DFT results

Formula; Case; Functional; Bader charge of the reacting W atom at the transition state [e]; Bader charge of the reacting Hf atom at the transition state [e]; Bader charge of the reacting Cl atom at the transition state [e]
bare W(110) slab; "reaction HfCl4 → HfCl3* + Cl* at a full inhibitor layer of 1,3-dimethylimidazol-2-ylidene (bound by IMe → C5H7N2* + ½ H2; 3.4 per nm²), less one molecule per cell,, 1.48 nm² cell"; r2SCAN+rVV10; -0.08; 1.88; -0.64